Formula; System; Method; Hf–O(leaving group) Wiberg bond index; Intrinsic atomic orbital (IAO) charge on the Hf center [e]; Leaving-oxygen IAO charge [e]
third transition state in the aqueous cleavage of the Hf-O bond of HfF3-OSi(OH)3 (a cluster model of a silicate of Hf) by HF2⁻; "3 further explicit waters, etchant at 1 mol/L, a path on which the metal first binds the new group; at this point: H transfer"; ωB97M-V/SMD//B3LYP-D4; 0.38; 1.88; -0.92